According to r2SCAN+rVV10//rev-vdW-DF2, the TaN(10$\bar{1}$1) surface reaction TaNCl$_{2}$* → TaNCl* + Cl* (ε phase, N-terminated slab) (remark: the same calculation in rev-vdW-DF2 missed its lab check; no saddle, as the path falls straight to the products) has an energy of the proposed path's top above the adsorbed reactant of 0.42 eV. According to r2SCAN with a full core hole, an O atom (neighbours Ga at 1.88 Å (which has 4 O), Ga at 1.97 Å (5 O), Zn at 2.05 Å (4 O), Zn at 2.07 Å (4 O)) in glassy InGaZnO$_{4}$ (no defects, quench #4, broadening = 1 eV, energy calibrated to expt. ZnO peak) (remark: such values missed their lab check; a learned potential made the glass) has an onset of the O K-edge absorption (where the cross-section reaches 0.25 Mb) of 532.82 eV, a centroid of the O K-edge absorption (over 528 to 548 eV) of 538.89 eV, a peak energy of the O K-edge absorption (1st of 2 peaks) of 535.1 eV and a peak energy of the O K-edge absorption (2nd of 2 peaks) of 541.3 eV. According to LAK on r2SCAN geometries, a Zn atom (bonded to 4 O; 2.89 Å from the defect) at interstitial H (charge -1; as a hydroxyl; nearest metals Zn at 2.3 Å, Zn at 2.4 Å, Ga at 2.4 Å, Zn at 2.7 Å and Zn at 2.9 Å) in amorphous 1:3:6 indium-gallium-zinc oxide (remark: such values missed their lab check; a learned potential made the glass; metals trap two of the electrons, and in HSE06 such forms are almost never as stable as charge +1) has a quadrupole coupling C_Q of ⁶⁷Zn of 17.7 MHz. According to rev-vdW-DF2, the O-transfer step from adsorbed RhO(CH$_{2}$CHCHCH$_{2}$) to the Rh(111) surface, RhO(CH$_{2}$CHCHCH$_{2}$)* → Rh(CH$_{2}$CHCHCH$_{2}$)* + O* (remark: this method missed its lab check; the saddle has no imaginary mode on a rigid slab; DFT didn't follow the whole path) has an activation barrier from the adsorbed reactant of 0.02 eV. According to ωB97M-V//r2SCAN+rVV10, Ru(EtCp)2 adsorbed on bare Cu2O(111) (coverage 0.81 per nm², intact) (remark: not checked against measurements; the surface is metastable, as it has a lower form) has an adsorption energy (negative if bound) of -1.78 eV. According to a collision-limit estimate on ωB97M-V//PBE0-D3(BJ), the gas-phase reaction GaCl3(NCMe) → GaCl3 + MeCN (NCMe: acetonitrile) (remark: not checked against measurements) has a log10 of an upper bound on the high-pressure rate constant in s⁻¹ (200 °C) of 7.9, a log10 of an upper bound on the high-pressure rate constant in s⁻¹ (300 °C) of 9.5 and a log10 of an upper bound on the high-pressure rate constant in s⁻¹ (400 °C) of 10.7. At the rev-vdW-DF2 level, cyclo[BBB]* ring opening to BBB* over Ru(10$\bar{1}$5) shows a B-B distance in the transition state (breaking bond) of 2.19 Å, a magnitude of the transition state's imaginary frequency (rigid slab) of 200 cm-1, a net Bader charge on the adsorbate in the transition state of -0.21 e and a zero-point correction to the forward barrier of -0.04 eV. According to ωB97M-V//ωB97X-D3(BJ), the gas-phase dissociative ionization e⁻ + C6F12O → i-C3F7⁺ + CF3CF2CO + 2 e⁻ (parent molecule: perfluoro(2-methyl-3-pentanone)) has a thermochemical threshold energy at 0 K of 13.18 eV. According to optB88-vdW//rev-vdW-DF2, splitting of C$_{2}$H$_{6}$(ads) into 2 CH$_{3}$(ads) fragments over Si-terminated tetragonal MoSi$_{2}$ (112) (remark: not checked against measurements) has a reaction energy (each species adsorbed separately) of -1.24 eV. At the rev-vdW-DF2 level, the Al(C$_{2}$H$_{5}$)$_{3}$Cl adsorbate on the Al/Ir-terminated IrAl(110) facet (remark: a bond is so stretched that an adsorbate may be little more than its pieces; some starts fell apart, so it may be short-lived) shows a net Bader charge on the adsorbate of -0.08 e, a work function change on adsorption (one adsorbate per 1.02 nm²) of -0.61 eV and a highest harmonic wavenumber of the adsorbate of 3012 cm-1. At the DD-PBE0 on HSE06 geometries level, the (V$_{\mathrm{Ga}}$–F$_{\mathrm{i}}$) defect complex in gallium nitride (spin-1/2 center with charge -1 and roughly C1 symmetry) shows a net spin on all the F atoms of 0.02 electrons, a net spin on all the Ga atoms of -0.01 electrons and a net spin on all the N atoms of 0.99 electrons. According to rev-vdW-DF2//r2SCAN+rVV10, tricarbonyl(trimethylenemethane)ruthenium adsorbed on a full inhibitor layer of butanethiol (bound by BuSH → C4H9S* + H*; 5.1 per nm²), less one molecule per cell, on pristine C54-TiSi$_{2}$(001) (cell footprint 1.57 nm²) (remark: not checked against measurements; includes a rearrangement of the surface; the slab has a lower form) has a molecular adsorption energy (negative if bound) of -0.36 eV. According to r²SCAN, an O atom (bonded to 1 In, 1 Ga and 1 Zn; 3.35 Å from the defect) at interstitial H (charge +1; as a hydroxyl; nearest metals Ga at 2.3 Å, Ga at 2.5 Å, Ga at 2.6 Å, In at 2.7 Å and In at 3.5 Å) in amorphous 2:2:1 indium-gallium-zinc oxide (remark: such values missed their lab check; a learned potential made the glass; includes a lasting rearrangement of the glass) has a quadrupole coupling C_Q of ¹⁷O of 4.92 MHz and a field-gradient asymmetry η of 0.81. According to ωB97M-V//ωB97X-D3(BJ), the gas-phase reaction e + ZrF$_{2}$(OH)$_{2}$ → OH⁺ + ZrF$_{2}$(OH) + 2e (remark: not checked against measurements) has a thermochemical threshold energy at 0 K of 18.46 eV. According to ωB97M-V//ωB97X-D3(BJ), the gas-phase dissociation Y(SH)2⁻ → Y(SH) + SH⁻ (remark: not checked against measurements) has a dissociation energy at 0 K of 2.80 eV. At the vdW-DF2 level, aniline on the clean Al(111) surface (intact molecule, surface coverage 0.91 nm^-2) (remark: the same calculation in r2SCAN+rVV10 missed its lab check) shows an adsorption energy (negative if bound) of -0.61 eV. At the harmonic transition-state theory on r2SCAN+rVV10//rev-vdW-DF2 level, the H-transfer step from adsorbed SiHCl$_{2}$ to the Mo(321) surface, SiHCl$_{2}$* → SiCl$_{2}$* + H* (remark: the same calculation in rev-vdW-DF2 missed its lab check on barriers; a reactant or product has no intact minimum; further bonds break past the saddle) shows a log10 of the forward rate constant in s⁻¹ (200 °C) of 12.4, a log10 of the forward rate constant in s⁻¹ (300 °C) of 12.6 and a log10 of the forward rate constant in s⁻¹ (400 °C) of 12.7. According to ωB97M-V/SMD//B3LYP-D4, Ge-O bond cleavage in GeH$_{3}$-OH by HF$_{2}$⁻ in aqueous solution (with 3 extra explicit water molecules and 1 M etchant, via an associative route) (remark: this method missed its lab check) has a Gibbs energy of the reactant complex relative to the separated reactants (25 °C) of 18.8 kJ/mol, a Gibbs energy of the intermediate relative to the separated reactants (adduct, 25 °C) of 19.8 kJ/mol and a Gibbs energy of the product complex relative to the separated reactants (25 °C) of 7.0 kJ/mol. According to transition-state theory on rev-vdW-DF2//r2SCAN+rVV10, the reaction O-H* + HfCl4 → O-HfCl3* + HCl at a full inhibitor layer of CF3COOH (bound by CF3COOH + OH* → C2O2F3* + H2O; 3.4 per nm²), less one molecule per cell, on a-SiO$_{2}$ (4.1 OH/nm²) (in-plane cell area 1.45 nm², pressure of the gas 10 Pa) (remark: not checked against measurements; one patch of a glass that a learned potential made; the slab has a lower form; with estimated vibrations) has a Arrhenius activation energy of the reaction from the adsorbed state (250 °C) of 0.48 eV, a log10 of the rate constant of the reaction from the adsorbed state in s⁻¹ (250 °C) of 8.5, a log10 of the reverse rate constant in s⁻¹ (250 °C) of 12.2 and a log10 of the reaction probability per collision (250 °C) of -3.3. According to ωB97M-V//ωB97X-D3(BJ), gaseous NiMe2⁺ (cation of: dimethylnickel) has a ground-state spin multiplicity of 2. According to BEEF-vdW on rescaled rev-vdW-DF2 geometries, diffusion of H toward the bulk at the Al/Sc-terminated Al$_{3}$Sc(111) surface (H coverage 10.3 nm⁻² (9 per cell), least strongly bound atom, lowest-energy subsurface site at depth ≤ 2.15 Å → lowest-energy site at depth 2.15–4.3 Å, others stay on the surface) (remark: not checked against measurements) has an overall barrier (without zero-point energy) of 0.57 eV. At the PBEsol ΔSCF on r2SCAN geometries level, C on O's site next to interstitial H in monoclinic HfO2 in P21/c (charge +3, on the O site with 3 Hf at 2.04 to 2.14 Å, atom: C with 1 H at 1.08 Å, 2 O at 1.44 to 1.46 Å and 3 Hf at 2.35 to 2.71 Å, part of the defect) (remark: such values missed their lab check) shows a core-level C 1s binding-energy shift (relative to interstitial C at charge +4) of -4.25 eV. At the rev-vdW-DF2 level, the band of the O-H stretch of OH bonded to Ge (the lower in wavenumber of 2 such; one mode per cell) at the reacting site after the step O-H* + HfCl4 → O-HfCl3* + HCl on Ge(100)-(2×1), with one OH and one H on each dimer, and every OH on the same side of the row (1.3 nm² cell) (remark: not checked against measurements; the product may have lower forms) shows an infrared intensity (per cell, field normal to the surface) of 6.6 km/mol. According to GGA-PBEsol, strontium titanate in Pm$\bar{3}$m (cubic perovskite phase, pure shear stress on the (110) plane in the [1$\bar{1}$0] direction) (remark: the same calculation in r2SCAN missed its lab check; in r2SCAN the structure is unstable, or nearly so, even before it's strained; earlier instabilities weren't tested) has an ideal shear strength (first peak of the true stress) of 22.9 GPa.